{"compound": "ordered GeS0.4Se0.6", "space_group": "R-3m", "method": "LDA", "V/N [Å3/atom]": 20.6}
{"compound": "CoAuNi2Ge4", "space_group": "Pm", "method": "PBEsol", "V/N [Å3/atom]": 14.2}
{"compound": "Ni3Cu3Sn2", "space_group": "Amm2", "system": "+3.6% biaxial strain in the (001) plane", "method": "MACE-MPA-0 (machine-learned potential)", "V/N [Å3/atom]": 14.1}
{"compound": "HfW5N6", "space_group": "P-31m", "method": "PBE", "V/N [Å3/atom]": 10.5}
{"compound": "HgSnSeTe", "space_group": "Ima2", "system": "at p = 1.5 GPa", "method": "PBE", "V/N [Å3/atom]": 27.6}
{"compound": "Ru2CoNi", "space_group": "P4/mmm", "method": "PBE", "V/N [Å3/atom]": 12.5}
{"compound": "BeCrN2", "space_group": "P63/mmc", "method": "PBEsol", "V/N [Å3/atom]": 7.0}
{"compound": "Ti2NiCu", "space_group": "P21/m", "system": "-0.75% uniaxial strain along [001]", "method": "EAM (force field)", "V/N [Å3/atom]": 14.5}